amorphous multicomponent oxide with In, Ga and Zn cations in a mole ratio of 5:1:6, In atom (bonded to 5 O; 3.77 Å from the defect) at an O vacancy (charge +2; the missing O was bonded to 3 In; nearest metals In at 2.3 Å, In at 2.5 Å, In at 3.0 Å, In at 3.2 Å and In at 3.3 Å); HSE06 on r2SCAN geometries (remark: such values missed their lab check, which had only other elements; a learned potential made the glass; includes a lasting rearrangement of the glass); quadrupole coupling constant C_Q of ¹¹⁵In: 273 MHz
MgPt5As (P4/mmm), r2SCAN structure; PBEsol + Boltzmann transport with a constant mean free path (remark: the same calculation in r2SCAN missed its lab check); ordinary Hall coefficient for B ∥ a and ω_cτ ≪ 1 at 295 K (R_H < 0 for electrons): 5.64 ×10⁻¹⁰ m³/C; low-field ordinary Hall coefficient R_H at 295 K for B ∥ c: 2.32 ×10⁻¹⁰ m³/C; direction-averaged ordinary low-field Hall coefficient R_H at 295 K (negative for electrons): 4.53 ×10⁻¹⁰ m³/C
gaseous IrO2H2, name: dihydridodioxoiridium; r2SCAN-D4//ωB97X-D3(BJ) (remark: not checked against measurements; a ground state's spin is unsure); adiabatic electron affinity E_ea: 1.71 eV; VDE (anion): 2.28 eV
InGaZnO4 quenched into the amorphous state at 270 K ps⁻¹, Ga atom (bonded to 4 O; 3.82 Å from the defect) at an O vacancy holding two H (charge 0; as two H on metals; the missing O was bonded to 2 Ga and 1 Zn; nearest metals Zn at 1.8 Å, Ga at 2.0 Å, Ga at 2.2 Å, In at 3.6 Å and Zn at 3.7 Å); r2SCAN meta-GGA (remark: such values missed their lab check; a learned potential made the glass; includes a lasting rearrangement of the glass); gallium-71 quadrupolar coupling C_Q: -4.3 MHz; electric field gradient asymmetry parameter: 0.40
amorphous oxide of In and Zn in the atomic ratio 1:1, O atom (neighbours Zn at 2.04 Å (which has 4 O), In at 2.21 Å (5 O), In at 2.26 Å (5 O), In at 2.34 Å (6 O); 3.02 Å from the defect) at an O vacancy (charge +1; the missing O was bonded to 2 In and 3 Zn; nearest metals Zn at 1.9 Å, In at 2.2 Å, Zn at 2.4 Å, Zn at 2.6 Å and In at 2.6 Å); r2SCAN meta-GGA (remark: not checked against measurements; a learned potential made the glass; it may ionize in a larger cell; this form is never the stable one in HSE06); ¹⁷O Fermi contact term: -47.5 MHz; smallest-magnitude principal value of the ¹⁷O hyperfine tensor: -39.1 MHz; principal ¹⁷O HFCC (middle in magnitude): -39.3 MHz; principal ¹⁷O hyperfine coupling constant of largest magnitude: -64.0 MHz
surface reaction CH2C(CH)O_ads → CH2C(C)O_ads + H_ads on single-crystal Rh(111); harmonic transition-state theory on rev-vdW-DF2 (remark: this method missed its lab check on barriers); log10 of the forward rate coefficient in s⁻¹ at 200 °C: 10.3; log10 of the forward rate coefficient in s⁻¹ at 300 °C: 11.0; log10 of the forward rate coefficient in s⁻¹ at 400 °C: 11.4; log10 of the backward rate constant in site⁻¹ s⁻¹ at 300 °C and unit coverages: 9.4
Si-terminated tetragonal WSi2(112) with one W atom 1.2 Å below the surface replaced by Hf; rev-vdW-DF2; vertical offset of Hf above the highest atoms of the clean substrate: -0.92 Å; Hf offset from the lattice site: 0.29 Å; Hf–Si nearest-neighbour distance: 2.65 Å; Bader charge of the hafnium atom: 1.21 e; largest host-lattice atomic displacement u_max: 0.26 Å
iridium (Fm-3m, cubic), unsupported (111) film with a thickness of 4 nm, made, d = 18 ML, current parallel to [10-1], T = 300 K; PBEsol + non-self-consistent spin-orbit coupling on rescaled r2SCAN geometries (remark: not checked against measurements; a lower magnetic state may have been missed); width-normalised Sharvin conductance G_Sh/W: 86.8 G₀/nm; ballistic conductance per unit area: 1.69 ×10¹⁵ S/m²; bulk-normalized ballistic conductance per area: 0.869; relative conductivity σ/σ_bulk (constant-τ approximation, same τ for both): 0.724
the reaction CH2C* → CHC* + H* on Si-terminated Mo5Si3(110); r2SCAN+rVV10//rev-vdW-DF2 (remark: not checked against measurements); reaction energy with each species adsorbed separately: 0.34 eV
Se-site substitutional SH in a single layer of InSe in vacuum; rev-vdW-DF2 (remark: depends on the cell's size; not checked against measurements); formation energy when neutral (from α-S, H2 gas and solid Se): 1.41 eV
SiO2 on (111) silicon, Si atom (bonded to 4 Si at 2.36 to 2.43 Å; 2.6 Å from the defect's centre; 1.5 Å into the Si from the interface) at interstitial H (charge -1; 0.5 Å into the amorphous SiO2 from the interface) in a stack; HSE06 ΔSCF (remark: atoms' shifts narrowly missed their lab check; one small model of the interface; the frozen core made Si's shifts 12% too large in test molecules); Si 2p core-level shift relative to the mean binding energy inside defect-free Si: -0.99 eV
gaseous BCl3(SMe2), name: trichloro(dimethyl sulfide)boron; ωB97M-V//ωB97X-D3(BJ); Cl 3p contribution to the orbital from which the electron is removed in vertical ionisation: 100 %; rms radius of the orbital vacated by ionization without geometry relaxation: 2.1 Å